DFT results

Task: estimate the DFT (r2SCAN) result for Sn on the As site (Sn_As) (site 1 of 3) in Al5PAs3Sb in R3m (1-in-12 replacement).
Answer: lattice parameter a 4.059 angstrom, cell length c 50.29 angstrom, doped-site bond distance d_avg, averaged over the 4 nearest neighbours 2.588 angstrom and change in average atomic volume 1.278 %

Q: What does DFT (LDA) give for NbWAl6 in P4/mmm?
A: The DOS near EF (about ±0.4 eV) is 0.437 states/eV per atom.

Q: What does WC give for the (111) facet of AuCu3-type ScIn3 (thickness t = 10.3 Å) (remark: doubtful: it includes the strain energy of another functional's geometry)?
A: The surface energy σ is 0.75 J m⁻².

Q: What does DFT (PBEsol) give for the (110) surface of InGa in Pm-3m (15.0 Å film)?
A: The surface energy σ is 0.43 J m⁻².